According to HSE06 hybrid DFT, the F<sub>O</sub>-Ti<sub>Hf</sub> associate in zircon-type hafnium(IV) silicate (charge 0, spin 1/2, about Cs symmetry, nucleus: O with 1 Si at 1.63 Å, 1 Ti at 2.20 Å and 1 Hf at 2.21 Å, 2.2 Å from the atom with the most spin) has an a<sub>iso</sub>(¹⁷O) of 4.23 MHz, an anisotropic part b of the ¹⁷O hyperfine interaction (A∥ = a<sub>iso</sub> + 2b) of -0.85 MHz, an eQV_zz/h at the ¹⁷O nucleus of 3.25 MHz, an electric field gradient asymmetry parameter of 0.84, a Voronoi spin population of the atom of 0.011 electrons and an atomic s spin population ρ<sub>s</sub> (PAW sphere) of -0.001 electrons.
At the HSE06 hybrid DFT level, the Ca<sub>Hf</sub>-H<sub>i</sub> associate in monoclinic hafnium(IV) oxide (P2<sub>1</sub>/c) (charge 0, spin 1/2, about C1 symmetry, nucleus: O with 3 Hf at 2.10 to 2.15 Å and 1 O at 2.31 Å, 2.31 Å from the atom with the most spin) (remark: this charge is never the stable one) shows an a<sub>iso</sub>(¹⁷O) of -53.0 MHz, an anisotropic part b of the ¹⁷O hyperfine interaction (A∥ = a<sub>iso</sub> + 2b) of -53.5 MHz, an eQV_zz/h at the ¹⁷O nucleus of -5.08 MHz, an electric field gradient asymmetry parameter of 0.28, a Voronoi spin population of the atom of 0.327 electrons and an atomic s spin population ρ<sub>s</sub> (PAW sphere) of 0.009 electrons.
According to PBEsol on HSE06 geometries, the C<sub>Al</sub>-Y<sub>Al</sub> associate in corundum (aluminum(III) oxide) (charge 0, spin 1/2, about C1 symmetry, nucleus: O with 4 Al at 1.85 to 1.98 Å, 2.5 Å from the atom with the most spin) has an a<sub>iso</sub>(¹⁷O) of -10.9 MHz, an anisotropic part b of the ¹⁷O hyperfine interaction (A∥ = a<sub>iso</sub> + 2b) of -4.10 MHz, an eQV_zz/h at the ¹⁷O nucleus of 2.38 MHz and a Voronoi spin population of the atom of 0.028 electrons.
According to HSE06 hybrid DFT, Sn<sub>Zr</sub> in baddeleyite (zirconium(IV) oxide) (charge -1, spin 1/2, about C1 symmetry, nucleus: O with 2 Zr at 2.03 to 2.12 Å and 1 Sn at 2.10 Å, 2.1 Å from the atom with the most spin) (remark: this charge is never the stable one) has an a<sub>iso</sub>(¹⁷O) of -75.6 MHz, an anisotropic part b of the ¹⁷O hyperfine interaction (A∥ = a<sub>iso</sub> + 2b) of -9.44 MHz, an eQV_zz/h at the ¹⁷O nucleus of -2.86 MHz, an electric field gradient asymmetry parameter of 0.35, a Voronoi spin population of the atom of 0.065 electrons and an atomic s spin population ρ<sub>s</sub> (PAW sphere) of 0.009 electrons.
According to DD-PBE0 on HSE06 geometries, Cr<sub>Sn</sub> in rutile tin(IV) oxide (P4<sub>2</sub>/mnm) (charge +2, spin 1, about C2v symmetry, nucleus: O with 1 Cr at 1.67 Å and 2 Sn at 2.24 Å, 1.67 Å from the atom with the most spin) has an a<sub>iso</sub>(¹⁷O) of 5.60 MHz, an anisotropic part b of the ¹⁷O hyperfine interaction (A∥ = a<sub>iso</sub> + 2b) of 2.47 MHz, an eQV_zz/h at the ¹⁷O nucleus of -2.55 MHz and a Voronoi spin population of the atom of -0.098 electrons.
According to r²SCAN on HSE06 geometries, Co<sub>Mg</sub> in rock-salt magnesium monoxide (charge +2, spin 1/2, about D3d symmetry, nucleus: O with 6 Mg at 2.09 to 2.12 Å, 3.62 Å from the atom with the most spin, mean of 6 alike) (remark: in a test radical the isotropic part was over 25% off the all-electron value) has an a<sub>iso</sub>(¹⁷O) of -0.34 MHz and an anisotropic part b of the ¹⁷O hyperfine interaction (A∥ = a<sub>iso</sub> + 2b) of -0.40 MHz.
According to HSE06 hybrid DFT, Ag on Ge's site in rutile GeO2 (P42/mnm) (charge 0, spin 1/2, about D2h symmetry, nucleus: O with 2 Ge at 1.82 Å and 1 Ag at 2.05 Å, 2.05 Å from the atom with the most spin, mean of 2 alike) has an a<sub>iso</sub>(¹⁷O) of -115 MHz, an anisotropic part b of the ¹⁷O hyperfine interaction (A∥ = a<sub>iso</sub> + 2b) of -30.0 MHz, an eQV_zz/h at the ¹⁷O nucleus of 8.56 MHz, an electric field gradient asymmetry parameter of 0.00, a Voronoi spin population of the atom of 0.176 electrons and an atomic s spin population ρ<sub>s</sub> (PAW sphere) of 0.014 electrons.
At the HSE06 hybrid DFT level, the Be<sub>Ga</sub>-Be<sub>Ga</sub> associate in monoclinic gallium sesquioxide (charge -1, spin 1/2, on the Ga site with 4 O at a mean 1.84 Å and the Ga site with 4 O at a mean 1.84 Å, about Cs symmetry, nucleus: O with 1 Be at 1.64 Å and 2 Ga at 1.90 to 1.93 Å, 2.7 Å from the atom with the most spin, mean of 2 alike) shows an a<sub>iso</sub>(¹⁷O) of -2.49 MHz, an anisotropic part b of the ¹⁷O hyperfine interaction (A∥ = a<sub>iso</sub> + 2b) of -3.96 MHz, an eQV_zz/h at the ¹⁷O nucleus of 4.84 MHz, an electric field gradient asymmetry parameter of 0.13, a Voronoi spin population of the atom of 0.021 electrons and a p contribution to the site's PAW-sphere spin magnetisation of 0.018 electrons.
At the r²SCAN on HSE06 geometries level, Al on Hf's site next to W on Hf's site in HfZrO4 (Pc) (polar orthorhombic phase, Hf and Zr in alternate (001) planes, charge -2, spin 3/2, about C1 symmetry, nucleus: O with 1 Zr at 2.11 Å, 1 W at 2.13 Å and 1 Hf at 2.14 Å, 2.13 Å from the atom with the most spin) (remark: in a test radical the isotropic part was over 25% off the all-electron value) shows an a<sub>iso</sub>(¹⁷O) of -2.04 MHz and an anisotropic part b of the ¹⁷O hyperfine interaction (A∥ = a<sub>iso</sub> + 2b) of 1.45 MHz.
According to DD-PBE0 on HSE06 geometries, Mn on Ti's site in rutile TiO2 (P42/mnm) (charge +1, spin 2, about C1 symmetry, nucleus: O with 1 Mn at 1.96 Å and 2 Ti at 2.19 Å, 1.96 Å from the atom with the most spin) (remark: a lower, rearranged state exists) has an a<sub>iso</sub>(¹⁷O) of -9.39 MHz, an anisotropic part b of the ¹⁷O hyperfine interaction (A∥ = a<sub>iso</sub> + 2b) of -29.0 MHz, an eQV_zz/h at the ¹⁷O nucleus of -10.7 MHz and a Voronoi spin population of the atom of 0.762 electrons.
At the DD-PBE0 on HSE06 geometries level, Tc<sub>Ti</sub> in antiferrodistortive strontium titanium trioxide (charge +1, spin 1, about C1 symmetry, nucleus: O with 1 Tc at 1.93 Å, 1 Ti at 2.04 Å and 2 Sr at 2.69 Å, 1.93 Å from the atom with the most spin) (remark: some of the distortion may be the host's own) shows an a<sub>iso</sub>(¹⁷O) of -0.64 MHz, an anisotropic part b of the ¹⁷O hyperfine interaction (A∥ = a<sub>iso</sub> + 2b) of -6.19 MHz, an eQV_zz/h at the ¹⁷O nucleus of -2.31 MHz and a Voronoi spin population of the atom of 0.062 electrons.
According to r²SCAN on HSE06 geometries, W<sub>In</sub> in indium gallium zinc oxide (InGaZnO<sub>4</sub>) (P2/m) (Ga and Zn ordered in rows, charge +2, spin 1/2, on the In site with 6 O at a mean 2.19 Å, about Ci symmetry, nucleus: O with 1 Ga at 2.03 Å, 1 W at 2.04 Å and 2 In at 2.29 to 2.30 Å, 2.04 Å from the atom with the most spin, mean of 2 alike) (remark: sensitive to the k-mesh; in a test radical the isotropic part was over 25% off the all-electron value) has an a<sub>iso</sub>(¹⁷O) of -7.63 MHz and an anisotropic part b of the ¹⁷O hyperfine interaction (A∥ = a<sub>iso</sub> + 2b) of -3.46 MHz.
At the HSE06 hybrid DFT level, the F<sub>O</sub>-Hf<sub>La</sub> associate in hexagonal lanthanum sesquioxide (charge -1, spin 1/2, on the O site with 6 La at a mean 2.73 Å, about C1 symmetry, nucleus: O with 4 La at 2.32 to 2.39 Å, 2.37 Å from the atom with the most spin) (remark: the cell is far too small for this state) shows an a<sub>iso</sub>(¹⁷O) of -2.48 MHz, an anisotropic part b of the ¹⁷O hyperfine interaction (A∥ = a<sub>iso</sub> + 2b) of -3.93 MHz, an eQV_zz/h at the ¹⁷O nucleus of 0.92 MHz, an electric field gradient asymmetry parameter of 0.68, a Voronoi spin population of the atom of 0.075 electrons and a p contribution to the site's PAW-sphere spin magnetisation of 0.015 electrons.
According to r²SCAN on HSE06 geometries, C on N's site next to O on N's site in Si2N2O (Cmc21) (charge +1, spin 1/2, about C1 symmetry, nucleus: O with 2 Si at 1.61 to 1.63 Å, 2.76 Å from the atom with the most spin) (remark: in a test radical the isotropic part was over 25% off the all-electron value) has an a<sub>iso</sub>(¹⁷O) of -19.3 MHz and an anisotropic part b of the ¹⁷O hyperfine interaction (A∥ = a<sub>iso</sub> + 2b) of -3.75 MHz.